Computed values

compound  space group  case  method  remark  result  experiment
Mg2InBi  Pmmn  (001) surface, 10.5 Å film  r2SCAN  doubtful  density of states within about 0.2 eV of the Fermi level 0.391 states/eV per atom  -
Ba2LaRuO6  R-3, no. 148  neutral O monovacancy, 30-atom supercell, referenced to the pure elements  HSE06  not the ground state; doubtful: it includes the strain energy of another functional's geometry  formation energy 3.88 eV  -
V2CGe  P63/mmc  -  r2SCAN+D3(BJ)-ATM  -  density of states within about 0.2 eV of the Fermi level 0.598 states/eV per atom  -
Lu4Co2Sn5  C2/m, no. 12  -  SCAN+rVV10  -  density of states within about 0.4 eV of the Fermi level 0.553 states/eV per atom  -
Mg4Cd6SeS3Te6  C2  -  r2SCAN  -  volume 30.8 Å³ per atom  -
Hf2NbIr9  P-3m1, no. 164  -  PBEsol  -  bulk modulus 320 GPa  -
Zr2V3Pt  P63/mmc, no. 194  (10-10) surface plane, 8.8 Å slab  HSE06  -  density of states within about 0.2 eV of the Fermi level 0.723 states/eV per atom  -
HfZrCN  I-4m2, no. 119  neutral Hf antisite on the Zr site (next to 4 C and 2 N), 32-atom supercell, referenced to the pure elements  r2SCAN+SOC  doubtful: it includes the strain energy of another functional's geometry  formation energy -0.10 eV  -
Na4Zn2FeCuF12  Cm, no. 8  -  PBEsol  -  density of states within about 0.4 eV of the Fermi level 0.240 states/eV per atom; largest spin moment on one atom 3.856 μB  -
Fe6Al2B  P-62m, no. 189  neutral Al antisite on the Fe site (13-fold site), calculated in a cell of 27 atoms  PBEsol  -  density of states within about 0.4 eV of the Fermi level 0.718 states/eV per atom; spin polarisation near the Fermi level -28.88 %; net spin moment of the cell 32.69 μB; largest spin moment on one atom 2.237 μB  -
Mn5Co  Cmmm, no. 65  -  PBEsol  doubtful  lattice constant a 3.488 Å; lattice constant b 10.59 Å; lattice constant c 3.437 Å; density 8.725 g/cm³; mean distance to the nearest neighbour 2.433 Å; shortest distance between two atoms 2.425 Å  -
Au2GaSb  I-42d, no. 122  -  optB86b-vdW  -  density of states within about 0.2 eV of the Fermi level 0.398 states/eV per atom  -
ordered Sn0.2Ge0.8S0.2Te0.7Se0.1  Pm, no. 6  -  r2SCAN  -  mean electron effective mass 0.11 electron masses  -
SiSSe  P21/c, no. 14  2D slab, 2-layer slab  HSE06+D3  -  computed band gap 3.95 eV  -
Na3HoCl6  P21/c  (010) surface, 7.2 Å film  HLE17  -  net magnetic moment 0.40 μB per atom  -
β-cristobalite-type GeO2  I-42d, no. 122  (110) surface plane, 7.2 Å slab  LDA  -  electron affinity 5.90 eV  -
La2PtAs2  P63/mmc, no. 194  (10-10) surface plane, 7.5 Å slab  PBEsol  -  work function 3.09 eV  -
CdS  R3m, no. 160  -  HSE06  -  computed smallest direct gap 2.150 eV  CdS (P63mc): band gap 2.42 eV (bulk)
La3LuNi4Sn2  Amm2, no. 38  -  PET-OMat-S (machine-learned potential)  -  bulk modulus 71 GPa  -
MgY3N  -  (10-10)-oriented film, roughly 8 Å in thickness, corresponding to a {211} face of the cubic parent  SOGGA  -  density of states within about 0.2 eV of the Fermi level 0.974 states/eV per atom  -
HfNb2CN2  I4mm, no. 107  (110) surface plane, 8.9 Å slab  r2SCAN+SOC  doubtful: it includes the strain energy of another functional's geometry  surface energy 1.57 J/m²  -
ordered MgTe0.5S0.5  Cm, no. 8  -  HSE06  -  computed band gap 2.81 eV  -
Ti3W  Cmcm, no. 63  (001) surface plane, 8.8 Å slab  HSE12s  -  work function 4.30 eV  -
ordered In0.2Ga0.2Al0.6Sb  Imm2, no. 44  neutral In antisite on the Al site (site 3 of 3), 50-atom supercell, referenced to the pure elements  r2SCAN+SOC  doubtful: it includes the strain energy of another functional's geometry  formation energy 0.08 eV  -
RbScS2  R-3m, no. 166  (11-20) surface plane, 7.6 Å slab  HSE06  -  ionization potential 5.04 eV  -
Bi2PoSe2  R3m, no. 160  -  vdW-DF-C09  -  volume 30.9 Å³ per atom  -
K2Mn3S4  P2/c, no. 13  neutral interstitial H, 36-atom supercell, referenced to the pure elements  r2SCAN+rVV10  not the ground state  formation energy 0.53 eV  -
FeBi2F8  C2/m  (010) surface, 11.0 Å film  HSE06  -  ionization potential 5.84 eV  -
Na2TaVSe4  P-6m2, no. 187  (11-20) surface plane, 8.6 Å slab  r2SCAN+D3(BJ)-ATM  -  net magnetic moment 0.25 μB per atom  -
YAgPb2S4  P2/m, no. 10  -  MACE-MPA-0 (machine-learned potential)  -  elastic Debye temperature 208.4 K  -
HfPt2Au  P4/mmm  (110) surface, 9.7 Å film  r2SCAN  -  density of states within about 0.2 eV of the Fermi level 0.379 states/eV per atom  -
Zr2Ni2GaSb  I-42d, no. 122  -  HSE06  -  mean electron effective mass 0.45 electron masses  -